DFT results

formula & case & functional & remark & result \\
\hline
aqueous cleavage of the Si-H bond of SiH(SiH3)2-H (a cluster model of silicon) by acid hydrolysis with H3O⁺ & microsolvated by 3 additional H2O, c(etchant) = 1 mol/L, direct path without an adduct & DLPNO-CCSD(T)/CBS//B3LYP-D4 plus ωB97M-V/SMD solvation & this method missed its lab check; the change with temperature is unreliable; probably too high, as the hydronium must stay beside the bond & log10 of the Eyring rate per bond in s⁻¹ (80 °C, 1 mol/L of etchant) -10.9; log10 of the Eyring rate per bond in s⁻¹ (160 °C, 1 mol/L of etchant) -8.2 \\
Sn–O bond scission in Sn(OH)$_3$-OSn(OH)$_3$, a molecular model of SnO$_2$, via acidic hydrolysis with H$_3$O⁺ in water & 3 extra explicit H2O, [etchant] = 1 M, hydrolysis pathway & PBE0-D3(BJ)/SMD//B3LYP-D4 & this method missed its lab check; the change with temperature is unreliable; the metal has fewer neighbors than in many solids, so may react far more easily than its film; the metal may hold too few waters; ωB97M-V's barriers on metals are below measured ones; forms with a further bridge, which can be much lower, were left out & log10 of the Eyring rate per bond in s⁻¹ (80 °C, 1 mol/L of etchant) 6.4; log10 of the Eyring rate per bond in s⁻¹ (160 °C, 1 mol/L of etchant) 7.5 \\
aqueous cleavage of the Ga-O bond of Ga(OH)2(H2O)-OZn(OH)(H2O)2 (a cluster model of an oxide of In, Ga, Zn or Sn, such as IGZO or ITO) by H2O2 (keeping its O-O bond) & 3 added explicit waters, c(etchant) = 1 mol/L, via initial addition of the new group to the metal & r2SCAN-D4/SMD//B3LYP-D4 & this method missed its lab check; the change with temperature is unreliable; the metal has fewer neighbors than in many solids, so may react far more easily than its film; the metal may hold too few waters; ωB97M-V's barriers on metals are below measured ones; forms with a further bridge, which can be much lower, were left out & log10 of the Eyring rate per bond in s⁻¹ (80 °C, 1 mol/L of etchant) 5.6 \\
the aqueous cleavage of the Si-O bond of SiF2-O in the ring SiF2O(SiH2O)2 (a cluster model of strained SiO2) by H3PO4 & 3 further explicit waters, etchant at 1 mol/L, associative path & LC-ωPBE-D3(BJ)/SMD//B3LYP-D4 & this method missed its lab check; the change with temperature is unreliable & log10 of the Eyring rate per bond in s⁻¹ (80 °C, 1 mol/L of etchant) 4.3; log10 of the Eyring rate per bond in s⁻¹ (160 °C, 1 mol/L of etchant) 4.0 \\
Si(NHSiH$_3$)(OSiH$_3$)(OH)-OSiH$_3$ + F⁻ reaction in water (Si–O cleavage, silicon oxynitride cluster model) & associative pathway, 3 additional explicit waters, etchant concentration 1 mol/L & PBE0-D3(BJ)/SMD//B3LYP-D4 & this method missed its lab check; the change with temperature is unreliable & log10 of the Eyring rate per bond in s⁻¹ (80 °C, 1 mol/L of etchant) 0.6 \\
Y–O bond scission in YCl$_2$(H$_2$O)-OY(OH)$_2$(H$_2$O), a molecular model of Y$_2$O$_3$, via acidic hydrolysis with H$_3$O⁺ in water & 3 extra explicit H2O, [etchant] = 1 M, hydrolysis pathway & ωB97M-V/C-PCM//B3LYP-D4 & this method missed its lab check; the change with temperature is unreliable; the metal has fewer neighbors than in many solids, so may react far more easily than its film; the metal may hold too few waters; ωB97M-V's barriers on metals are below measured ones; forms with a further bridge, which can be much lower, were left out & log10 of the Eyring rate per bond in s⁻¹ (80 °C, 1 mol/L of etchant) 0.5; log10 of the Eyring rate per bond in s⁻¹ (160 °C, 1 mol/L of etchant) 2.5 \\
Ge–Ge bond oxidation in GeH(OH)$_2$-GeH$_3$ (a germanium cluster model) by H$_2$O$_2$ in aqueous solution & 3 extra explicit H2O, [etchant] = 1 M, multistep oxidation pathway & ωB97M-V/C-PCM//B3LYP-D4 & this method missed its lab check; the change with temperature is unreliable; a lower path may exist; ωB97M-V's barriers for Ge and SiGe are far above those from measured etch rates & log10 of the Eyring rate per bond in s⁻¹ (80 °C, 1 mol/L of etchant) -8.1 \\
aqueous cleavage of the Si-O bond of Si(OSiH3)(OH)2-OSiH3 (a cluster model of SiO2) by water (helped by NH4⁺) & associative pathway, 3 additional explicit waters, etchant concentration 1 mol/L & PBE0-D3(BJ)/SMD//B3LYP-D4 & this method missed its lab check; the change with temperature is unreliable & log10 of the Eyring rate per bond in s⁻¹ (80 °C, 1 mol/L of etchant) -2.3 \\
aqueous GeHF$_2$-SiH$_3$ + OH⁻ reaction (Ge–Si cleavage, SiGe cluster model) & associative pathway, 3 additional explicit waters, etchant concentration 1 mol/L & LC-ωPBE-D3(BJ)/SMD//B3LYP-D4 & this method missed its lab check; the change with temperature is unreliable; rough, as its top isn't a saddle; ωB97M-V's barriers for Ge and SiGe are far above those from measured etch rates & log10 of the Eyring rate per bond in s⁻¹ (80 °C, 1 mol/L of etchant) -8.4 \\
Ga–As bond scission in Ga(OH)$_2$(H$_2$O)-AsH$_2$, a molecular model of GaAs, via acidic hydrolysis with H$_3$O⁺ in water & 3 extra explicit H2O, [etchant] = 1 M, hydrolysis pathway & PBE0-D3(BJ)/SMD//B3LYP-D4 & this method missed its lab check; the change with temperature is unreliable; the metal has fewer neighbors than in many solids, so may react far more easily than its film; the metal may hold too few waters; ωB97M-V's barriers on metals are below measured ones & log10 of the Eyring rate per bond in s⁻¹ (80 °C, 1 mol/L of etchant) 3.6; log10 of the Eyring rate per bond in s⁻¹ (160 °C, 1 mol/L of etchant) 3.9 \\
aqueous oxidation of the Si-Si bond of Si(BH3⁻)(SiH3)(OH)-SiH3 (a cluster model of silicon with boron) by HO2⁻ & 3 extra explicit H2O, [etchant] = 1 M, multistep oxidation pathway & r2SCAN-D4/SMD//B3LYP-D4 & this method missed its lab check; the change with temperature is unreliable; continuum solvation is poor at so high a charge & log10 of the Eyring rate per bond in s⁻¹ (80 °C, 1 mol/L of etchant) 6.3 \\
the aqueous cleavage of the Si-N bond of Si(NH2)3-N(CH3)SiH3 (a cluster model of SiCN) by HF2⁻ & 3 further explicit waters, etchant at 1 mol/L, associative path & PBE0-D3(BJ)/SMD//B3LYP-D4 & this method missed its lab check; the change with temperature is unreliable; probably overstates the barrier, as another protonated group would leave first; ωB97M-V's Si-N barriers are far below those from measured etch rates & log10 of the Eyring rate per bond in s⁻¹ (80 °C, 1 mol/L of etchant) 4.0 \\